gaseous TiCl4(thf), name: tetrachloro(tetrahydrofuran)titanium by r2SCAN-D4//ωB97X-D3(BJ) (remark: not checked against measurements) → IE_v 9.73 eV, adiabatic ionization potential 9.26 eV, EA (vertical) 1.64 eV, EA_ad 2.17 eV, first VDE of the corresponding monoanion 2.48 eV
gaseous Sc(OH)(OEt)2, name: diethoxo(hydroxo)scandium by r2SCAN-D4//ωB97X-D3(BJ) (remark: not checked against measurements) → IE_v 8.65 eV, adiabatic ionization potential 8.47 eV, EA_ad 0.39 eV, first VDE of the corresponding monoanion 0.61 eV
gaseous YCl3(OMe2), name: trichloro(dimethyl ether)yttrium by CCSD(T)//ωB97X-D3(BJ) (remark: not checked against measurements) → IE_v 11.01 eV, adiabatic ionization potential 9.93 eV, EA_ad 0.48 eV, first VDE of the corresponding monoanion 1.25 eV
gaseous S(NEt2)2, name: bis(diethylamido)sulfur by ωB97M-V//ωB97X-D3(BJ) (remark: not checked against measurements) → IE_v 8.08 eV, adiabatic ionization potential 6.96 eV
gaseous WOCl4(py), name: tetrachlorooxo(pyridine)tungsten by r2SCAN-D4//ωB97X-D3(BJ) (remark: not checked against measurements) → IE_v 9.57 eV, adiabatic ionization potential 9.18 eV, EA (vertical) 2.67 eV, EA_ad 2.94 eV, first VDE of the corresponding monoanion 3.10 eV
gaseous Mo(SiH3)F5, name: pentafluoro(silyl)molybdenum by CCSD(T)//ωB97X-D3(BJ) (remark: not checked against measurements) → IE_v 10.75 eV, adiabatic IP (cation undergoes rearrangement) 6.73 eV, EA (vertical) 2.85 eV, EA_ad 3.63 eV, first VDE of the corresponding monoanion 4.27 eV
gaseous Ga(NH2)(NHtBu)2, name: amidobis(tert-butylamido)gallium by ωB97M-V//ωB97X-D3(BJ) → IE_v 8.08 eV
gaseous CrO2(OEt)2, name: diethoxodioxochromium by r2SCAN-D4//ωB97X-D3(BJ) (remark: not checked against measurements; the double hybrid and the other functionals disagree) → IE_v 9.89 eV, EA (vertical) 1.21 eV, EA_ad 2.15 eV, first VDE of the corresponding monoanion 2.77 eV
gaseous MoCp(NO), name: (cyclopentadienyl)(nitrosyl)molybdenum by CCSD(T)//ωB97X-D3(BJ) (remark: not checked against measurements; a ground state's spin is unsure) → IE_v 6.74 eV, adiabatic ionization potential 6.48 eV, EA (vertical) 1.23 eV, EA_ad 1.46 eV
gaseous VCpF, name: (cyclopentadienyl)fluorovanadium by PBE0-D3(BJ)//ωB97X-D3(BJ) (remark: not checked against measurements) → IE_v 7.41 eV, adiabatic ionization potential 7.23 eV
gaseous Sn(Me-amd)2, name: bis(N,N'-dimethylacetamidinato)tin by r2SCAN-D4//ωB97X-D3(BJ) (remark: not checked against measurements) → IE_v 6.70 eV, adiabatic ionization potential 6.51 eV
gaseous BCl2(dmae), name: dichloro(2-dimethylaminoethoxy)borane by CCSD(T)//ωB97X-D3(BJ) (remark: not checked against measurements) → IE_v 9.98 eV, adiabatic ionization potential 9.37 eV